Calculated properties

formula; symmetry; system; functional; remark; result
N2 Nb1 O4 Sr2 Ta1; I4; -; MACE-MPA-0+D3(BJ) (machine-learned potential); -; volume 13.3 Å^3/atom
tantalum tungsten oxide TaWO₄; Pmn2₁; (100) surface, 4.1 Å film; LDA; doubtful: it includes the strain energy of another functional's geometry; surface energy 2.12 J m⁻²
tantalum niobium chromium carbide Ta₃Nb₂CrC₆; P3m1; Ni(Cr), 1 in 4; r2SCAN+rVV10; -; "D(E) averaged from about 0.4 eV below to about 0.4 eV above EF 0.310 states/eV per atom; spin polarization near EF -3.42 %; largest local spin magnetic moment μ_spin 2.209 Bohr magnetons"
barium titanium nickel arsenide BaTiNiAs₂; I4̄m2; (100) surface, 12.0 Å film; PBEsol; -; largest local spin magnetic moment μ_spin 0.514 Bohr magnetons
Ba1 Br1 Ca1 Sb1; R3̄m; neutral Vac(Ca), 32-atom cell; PBEsol; -; "net μ_spin per cell 2 Bohr magnetons; largest local spin magnetic moment μ_spin 0.271 Bohr magnetons"
magnesium vanadium oxide MgVO₃; Cmcm; Bi(Mg), 1 in 6; EV93; -; "net μ_spin per cell 7.004 Bohr magnetons; largest local spin magnetic moment μ_spin 1.051 Bohr magnetons"
francium thorium iodide Fr₂ThI₆; P3̄m1; (101̄0) surface, 14.5 Å film; HSE06; -; EA 2.08 eV
zinc chromium aluminum oxide Zn₂CrAl₃O₈; R3̄m; neutral Cr(Zn), 28-atom cell, from the pure elements; SCAN+rVV10; doubtful: it includes the strain energy of another functional's geometry; ΔEf 1.19 eV
sodium thallium niobium oxide Na₂TlNbO₄; I4̄2m; (100) surface, 8.8 Å film; r2SCAN; -; ionization energy 6.34 eV
intermetallic PtPd₆Au; P4/mmm; neutral Vac(Pd) (next to 2 Au, 8 Pd and 2 Pt), 32-atom cell; mBEEF; -; D(E) averaged from about 0.4 eV below to about 0.4 eV above EF 1.448 states/eV per atom
P1 Si1 Te2 Y4; P2/m; neutral Cᵢ, 32-atom cell, from the pure elements; r2SCAN; -; ΔEf 1.81 eV
intermetallic TaRh₂Ga(110) slab; P4/mmm; 6.1 Å film; r2SCAN; -; "average nearest-neighbor distance ⟨dNN⟩ 2.591 Å; film thickness (nucleus to nucleus) 4.605 Å; smallest interatomic separation 2.526 Å"
scandium rhodium arsenide Sc₆RhAs₂; P6̄2m; -; TM; doubtful: it includes the strain energy of another functional's geometry; ΔEf -0.88 eV/atom
scandium palladium germanide Sc₃Pd₂Ge₄; C2/m; As(Ge) (9-fold site), 1 in 12; HISS; -; D(E) averaged from about 0.4 eV below to about 0.4 eV above EF 0.226 states/eV per atom
barium nickel oxide Ba₂NiO₄; I4/mmm; -; r2SCAN; -; D(E) averaged from about 0.2 eV below to about 0.2 eV above EF 0.927 states/eV per atom
Hg1 S3 Te1 Zn3; P3m1; -; PBEsol; -; bulk modulus B 63 GPa